Calculated properties

Y4AgSe3 in Cmmm by r2SCAN -> absorption of a small sphere in water (400 to 700 nm) 30 μm²/μm³, absorption of a small sphere in water (700 to 1350 nm) 9.8 μm²/μm³
BaIr2SnSb in P2_1/m by r2SCAN -> absorption of a small sphere in water (400 to 700 nm) 25 μm²/μm³, absorption of a small sphere in water (700 to 1350 nm) 6.1 μm²/μm³